Simulation summary

- Ga2NbZr3C2 in P3m1, No. 156: r²SCAN cell parameter a 3.280 Å, lattice constant c 13.98 Å, crystal density 6.755 g/cm3, average nearest-neighbor distance ⟨dNN⟩ 2.427 Å, minimum interatomic distance 2.222 Å
- Zn4RhIrSi2, (11-20)-oriented film, thickness ≈ 8 Å: r²SCAN electronic density of states near the Fermi level (within about 0.2 eV) 0.279 states/eV per atom
- VHf2S3Se3 in Cm, No. 8, 2D form, thickness of 2 layers: LDA electronic density of states near the Fermi level (within about 0.2 eV) 0.534 states/eV per atom, spin polarization near the Fermi level 90.23 %, maximum local spin moment 1.157 μ_B
- SnGe3 in I-42d, No. 122, neutral hydrogen interstitial (H_i), 32-atom simulation cell: r²SCAN electronic density of states near the Fermi level (within about 0.4 eV) 0.142 states/eV per atom
- GaAuS2 in R-3m, No. 166: r2SCAN+D3(BJ) directional harmonic mean hole mass ⟨1/mh*⟩⁻¹ 0.541 mₑ
- AgHfGe2 in P4/nmm, No. 129, aluminum atom occupying a germanium lattice site (AlGe) (next to 4 Ge and 4 Hf), 1/16 substitution: BEEF-vdW (remark: doubtful: it includes the strain energy of another functional's geometry) ΔE_sub -0.06 eV
- YSeF in Pnma, neutral Y vacancy, 24-atom cell, from the pure elements: LDA (remark: doubtful: it includes the strain energy of another functional's geometry) formation energy E_f 8.48 eV
- Pd4Sn in Fdd2, neutral Pd vacancy (12-fold site), 30-atom cell, Pd-rich: HSE06 (remark: doubtful: it includes the strain energy of another functional's geometry) formation energy E_f 1.00 eV
- Al2Ru in I4/mmm, No. 139: PBEsol (remark: doubtful: two programs disagree under PBEsol) imaginary part of the refractive index at 589 nm 1.081
- InGaS3 in P61, Mo substituting for Ga, 1 in 6: HSE06 calculated HOMO-LUMO gap 0.972 eV, net magnetic moment of the simulation cell (spin only) 1 μ_B, maximum local spin moment 0.818 μ_B
- beta-MoGe2 in I4/mmm, No. 139, strontium atom occupying a molybdenum lattice site (SrMo), 1/9 substitution: r²SCAN ΔE_sub 3.21 eV
- (110) CuWTa2 surface in P4/mmm, No. 123, 9.2 Å thin film: r²SCAN average nearest-neighbor distance ⟨dNN⟩ 2.676 Å, film thickness (nucleus to nucleus) 6.828 Å, minimum interatomic distance 2.669 Å